First-principles data

We ran PBEsol on the band of the symmetric B-H stretch of BH2 bonded to two Ge (one mode per cell) at the reacting site after the step BH3(g) → BH2* + H* (at the two atoms of one dimer (bare Ge and bare Ge)) on clean Ge(001)-2×1 (2.6 nm² cell) (remark: other bonds also changed, which the equation doesn't show; the product may have lower forms) and found that its harm. freq. is 2432 cm⁻¹. When the band of the bend of OH bonded to two Hf (the 4th highest in wavenumber of 4 such; one mode per cell) at the reacting site after the step O-H* + SiH3(NSi2H6) → O-SiH3* + disilazane on hydroxylated monoclinic HfO2(-111), with 2.3 terminal OH and 2.3 bridging OH per nm² (1.3 nm² cell) is calculated with PBEsol (remark: such values missed their lab check in r2SCAN+rVV10; the product may have lower forms), the harm. freq. is 694 cm⁻¹. When the band of the twist of CH2 bonded to two C (mixed with the C-C stretch of CH2 bonded to C and N; rock of CH2 bonded to C and N; the lower in wavenumber of 2 such; one mode per cell) at the reacting site after the step O-H* + SiMe3(NC4H8) → O-SiMe2(NC4H8)* + CH4 on amorphous SiO2 with a surface OH density of 4.1 nm⁻² (cell area 1.5 nm²) is calculated with rev-vdW-DF2 (remark: such values missed their lab check in r2SCAN+rVV10; one small patch, and a learned potential made the glass; the product may have lower forms), the harm. freq. is 897 cm⁻¹. We ran rev-vdW-DF2 on the band of the Mo-O stretch of O bonded to Mo (one mode per cell) at the reacting site after the step O-H* + MoO2Cl2 → O-MoO2Cl* + HCl on La2O3(0001) (hexagonal, hydroxylated, 10.0 OH/nm²) (cell area 1.2 nm²) (remark: such values missed their lab check in r2SCAN+rVV10; one of several forms of this termination; the product may have lower forms) and found that its harm. freq. is 948 cm⁻¹. We ran rev-vdW-DF2 on the band of the antisymmetric Hf-Cl stretch of Cl bonded to Hf (one mode per cell) at the reacting site after the step O-H* + O-HfCl3* → (O)2HfCl2* + HCl (earlier: HfCl4 binds at O-H and loses Cl as HCl) on amorphous InGaZnO4 with 6.9 OH per nm² (1.2 nm² cell) (remark: such values missed their lab check in r2SCAN+rVV10; one small patch, and a learned potential made the glass; the product may have lower forms) and found that its harm. freq. is 367 cm⁻¹. When a gain peak (mostly the twist of CH2 bonded to two C; the higher in wavenumber of 2 such) in the infrared difference spectrum (after less before, reacting groups only, field normal to the surface, 20 cm-1 line width) of the step Ru(chd)(CO)3 → Ru(chd)(CO)2* + CO (chd = 1,3-cyclohexadiene) on hydroxylated α-Al2O3(0001) with a bridging OH density of 15.3 nm⁻² (cell area 1.4 nm²) is calculated with r2SCAN+rVV10 (remark: such values missed their lab check in r2SCAN+rVV10; the product may have lower forms), the harm. freq. is 1272 cm⁻¹. We ran rev-vdW-DF2 on the band of the Si-N stretch of NH2 bonded to Si (one mode per cell) at the reacting site before the step N-MoCl4* + NH3 → N-MoCl3(NH2)* + HCl (earlier: MoCl5 binds at N-H and loses Cl as HCl; one surface proton had also moved) on (0001) face of beta-Si3N4 carrying 6.0 NH2 sites and 6.0 NH sites per nm² (cell area 1.5 nm²) (remark: such values missed their lab check in r2SCAN+rVV10) and found that its harm. freq. is 872 cm⁻¹. When a complex of Y-site Al and Y-site Zr in C-type yttrium sesquioxide (charge +1, C1 symmetry, local vibrational mode: the highest of 2 found about its light atoms, mainly a stretch of O-Al) is calculated with PBEsol at r2SCAN's lattice (remark: its lab check passed, but had no case like this; the structure may be metastable in r2SCAN), the harm. freq. is 646 cm⁻¹. We ran RPBE at r2SCAN's lattice on Al on Zn's site next to a vacancy of Zn in wurtzite ZnO in P63mc (charge -1, C1 symmetry, local vibrational mode: the 2nd highest of 7 found about its light atoms, mainly a stretch of O-Al) (remark: its lab check passed, but had no case like this; the defect has a further local mode, which wasn't calculated) and found that its harm. freq. is 680 cm⁻¹. When the band of the Si-H stretch of SiH bonded to three Si (2 modes per cell) beside the reacting site before the step SiH2Cl2(g) → SiH2Cl* + Cl* (at two bonded surface atoms (bare Si and bare Si)) on otherwise hydrogen-covered silicon (110) face (cell area 1.3 nm²) is calculated with r2SCAN+rVV10, the intensity-weighted mean harmonic frequency is 2145 cm⁻¹, the anharmonic frequency (Morse estimate) is 2064 cm⁻¹ and the harmonic frequency with H replaced by D is 1542 cm⁻¹. When the band of the antisymmetric C-H stretch of CH3 bonded to Al (2 modes per cell) at the reacting site after the step AlMe3 → AlMe2* + Me* on bare ruthenium (0001) substrate (cell area 1.0 nm²) is calculated with r2SCAN+rVV10 (remark: such values missed their lab check in r2SCAN+rVV10; the product may have lower forms), the intensity-weighted mean harmonic frequency is 3088 cm⁻¹, the anharmonic frequency (Morse estimate) is 2959 cm⁻¹ and the harmonic frequency with H replaced by D is 2284 cm⁻¹. We ran PBEsol on the band of the Al-N stretch of NH2 bonded to Al (one mode per cell) at the reacting site after the step N-H* + Hf(NEtMe)4 → N-Hf(NEtMe)3* + HNEtMe on AlN(10-10) fully covered with Al–NH2 and N–H groups (one adsorbate per top-layer Al or N) (cell area 0.9 nm²) (remark: the product may have lower forms) and found that its harm. freq. is 700 cm⁻¹. When Al on In's site next to Si on In's site in bixbyite In2O3 in Ia-3 (charge +1, C1 symmetry, local vibrational mode: the highest of 8 found about its light atoms, mainly a stretch of O-Si) is calculated with r2SCAN (remark: its lab check passed, but had no case like this; the structure may be metastable in r2SCAN; the defect has a further local mode, which wasn't calculated), the harm. freq. is 803 cm⁻¹, the harmonic frequency with the defect's ²⁸Si replaced by ³⁰Si is 791 cm⁻¹ and the harmonic wavenumber after ¹⁶O → ¹⁸O isotopic substitution of one oxygen atom 1.67 Å from the defect's silicon is 791 cm⁻¹. We ran rev-vdW-DF2 on the band of the scissor of CH2 bonded to C and Zn (one mode per cell) at the reacting site after the step ZnEt2 → ZnEt* + Et* on bare Ir(111) (1.0 nm² cell) (remark: such values missed their lab check in r2SCAN+rVV10; the product may have lower forms) and found that its harm. freq. is 1396 cm⁻¹. When a complex of Si-site P and a vacant C site in 4H-carborundum (4H polytype, charge +2, C3v symmetry, local vibrational mode: the only one, mostly of atoms other than the defect's P, in a phonon gap) is calculated with HSE06 at r2SCAN's lattice (remark: its lab check passed, but had no case like this), the harm. freq. is 721 cm⁻¹. When a complex of Se-site O and Se-site P in 2H-tungsten(IV) selenide (2H polytype, at the measured lattice, charge 0, C1 symmetry, local vibrational mode: the 2nd highest of 7) is calculated with RPBE, the harm. freq. is 474 cm⁻¹.